First-principles data

Ru(0001), with a quarter layer of O in hcp hollows (2×2), C atom (in C3H9Si; bonded to 3 H and Si; one of 3 alike) of reacted SiMe3Cl (split into C3H9Si (on O) and Cl (on Ru)), coverage 0.99 per nm²
functional: PBEsol ΔSCF on r²SCAN+rVV10 geometries
remark: its lab check passed, but had no case like this; other products may be lower
BE(C 1s) relative to the Fermi edge with single-line experimental calibration: 283.85 eV

aqueous [HfCl3(OH)3]²⁻, octahedral, singlet
functional: ωB97M-V/SMD//B3LYP-D4 with 12 explicit outer waters
sum of IAO charges on the outer-shell water molecules: -0.36 e

AlH3(N(CH3)3) adsorbed on Al-terminated Al3Ta(110) precovered with 3.6 N(CH3)2 per nm², in-plane cell area 1.4 nm²
functional: r²SCAN+rVV10//rev-vdW-DF2
remark: the same calculation in rev-vdW-DF2 missed its lab check on clean surfaces; an adsorbed state may be short-lived
adsorption energy (negative values indicate binding): -0.56 eV

CoH(PF3)(a) → CoH(a) + PF3(a) at the Si-terminated CoSi2(111) surface
functional: RPBE//rev-vdW-DF2
remark: this method puts whole depositions too far uphill
reaction energy for separately adsorbed reactants and products: 0.62 eV